At the an optimally tuned hybrid with spin-orbit coupling level, In₂HgO₄ (Fd3̄m) shows a calculated Eg of 1.8 eV.
According to r²SCAN, C15 HfNi2 (Fd-3m) has a net spin moment of 0.0 μ_B/atom.
According to HSE, LuTa3O9 (P21/m) (temperature: 300) has a lattice thermal conductivity along the most conductive direction at 300 K from the Boltzmann transport equation with HSE06 of 6.81 W/m·K, a κL,avg (300 K, isotopically pure, BTE, HSE06) of 5.02 W/m·K, a fractional four-phonon scattering rate Γ4/Γ_tot of heat-carrying phonons at 300 K from the HSE06 Boltzmann transport equation (BTE) of 6.8 %, a phonon MFP at 50% of cumulative κL at 300 K from the HSE06 Boltzmann transport equation of 14.7 nm, a phonon thermal conductivity along a at 300 K from the BTE with HSE06 force constants of 4.12 W/m·K and a κL along b at 300 K (BTE, HSE06) of 6.81 W/m·K.
At the r²SCAN level, IrTiGe (Pnma) shows a ρ_calc of 11.37 g/cm³, an E_hull (compound itself excluded from the hull) of -74 meV/atom, an atomisation energy per atom of 6.01 eV atom⁻¹ and a density of states at the Fermi energy of 0.77 per eV per atom.
According to r²SCAN, Sn₃RhMn₂ (Cmmm) has a ρ_calc of 7.85 g/cm³, an E_hull (compound itself excluded from the hull) of -10 meV/atom, an atomisation energy per atom of 3.83 eV atom⁻¹ and a density of states at the Fermi energy of 0.37 per eV per atom.
At the r²SCANh level, Zr₃GeO₈ (I4̄2m) shows a calculated Eg of 5.5 eV.
At the Boltzmann equation in PET-MAD, on a structure that the potential relaxed and DFT didn't level, Sc₂CaTe₄ (C2/m) (temperature: 300) shows a proportion of lattice thermal conductivity due to interband phonon tunnelling at 300 K (Boltzmann transport, machine-learned interatomic potential) of 3.76 %, a relative weight of the four-phonon channel in the scattering of phonons that carry heat, from MLIP-based Boltzmann transport at 300 K of 7.5 %, a mean free path above which phonons carry half of the heat at 300 K (Boltzmann transport, machine-learned potential) of 32.0 nm, a BTE-calculated a-axis lattice thermal conductivity κL at T = 300 K using a machine learning potential (MLP) of 1.79 W/m·K, a κL along b at 300 K (BTE, MLIP) of 4.21 W/m·K and a lattice thermal conductivity along [001] at 300 K obtained by solving the BTE with MLIP force constants of 3.01 W/m·K.
According to rev-vdW-DF2, BiSrO₂I (Cmcm) has a net spin moment of 0.0 μ_B/atom.
According to Boltzmann equation in PET-MAD, on a structure that the potential relaxed and DFT didn't, Ca₅P₃O₁₂F (P6₃/m) (temperature: 300) has an average lattice thermal conductivity at 300 K from the Boltzmann transport equation with a machine-learned potential of 1.37 W/m·K, a κL along the highest-κL direction (BTE, MLIP, 300 K) of 1.50 W/m·K, a lowest principal lattice thermal conductivity (LTC) at 300 K from a phonon BTE calculation with a machine learning potential (MLP) of 1.31 W/m·K, a κL,max/κL,min at 300 K (MLIP, BTE) of 1.14, a mean phonon thermal conductivity κph at 300 K for isotopically pure material (Boltzmann transport, machine-learned force field) of 1.38 W/m·K and a mean ratio of phonon linewidth to phonon frequency at 300 K from the Boltzmann equation with MLIP force constants of 6.05 %. Experimentally, Ca5P3O12F (P63/m) has a thermal conductivity of 2.1 W/(m K) (ceramic).
At the r²SCAN+rVV10, from the optical spectrum level, SnInSb (P3m1) shows a conduction-electron plasma energy of 6.30 eV.
According to Eliashberg theory (on r²SCAN's linear response, with PBEsol's spin-orbit correction), Th2CN (P4/mmm) has a clean-limit coherence length (r2SCAN, with any SOC correction) of 56 nm, an electron–phonon coupling constant times mean square phonon energy (r2SCAN, including any spin–orbit correction) of 754 meV² and an α²F-weighted log-average phonon energy from r2SCAN, including any correction for SOC of 27.0 meV.
At the r²SCAN level, Cu₄Hf₃Ge₂ (P6̄2m) shows a volume per atom of 15 Å³/atom.
According to r²SCAN, AlSiCN (P3m1) has a maximum thickness-mode coupling k_t² for longitudinal bulk acoustic waves of 2.4 %, a d33,max of 2.6 pC/N, a maximum longitudinal piezoelectric constant e33 of 1.01 C m⁻², a maximum effective transverse piezoelectric coefficient e31,f of 0.60 C m⁻², a highest longitudinal piezoelectric g constant of 27.2 mV m/N and a max. harvester FoM e31,f²/ε of 4.4 GPa.
At the G₀W₀@r²SCAN level, thiospinel nickel cobalt sulfide shows a G0W0 quasiparticle lifetime of electrons 2 eV above the Fermi level of 5.4 fs, a G0W0 electron inelastic scattering length at 2 eV of 1.5 nm, a G0W0 electron inelastic scattering length at 5 eV of 2.13 nm, a quasihole lifetime at 2 eV from one-shot GW of 2.3 fs and a hot-hole inelastic mean free path λh at 2 eV from one-shot GW of 0.3 nm.
At the r²SCAN+rVV10 level, In4Se3S (P63mc) shows a ρ_calc of 5.27 g/cm³, an E_hull (compound itself excluded from the hull) of 8 meV/atom and an atomisation energy per atom of 3.38 eV atom⁻¹.
At the r²SCAN level, Ni3Cu5 (Cmmm) (remark: the magnetic order is undecided) shows a maximum local magnetic moment of 0.40 μB, a magnetization of 0.00 T, a modulus of the electron spin polarization P(EF) of 0.00 % and an energy of the lowest non-ferromagnetic order relative to the ferromagnetic state of -3 meV per magnetic atom.